formula	space group	functional	width of hyperbolic range [eV]	mean interband ε2 from 800 to 2500 nm
Mg7Au2	#164	r²SCAN	0.00	55
CaPtGeSi	#63	r²SCAN	0.00	22
CuZn2Ga8	#12	r²SCAN	0.00	81
Nb2Se3S	#156	r2SCAN+rVV10	0.00	3.7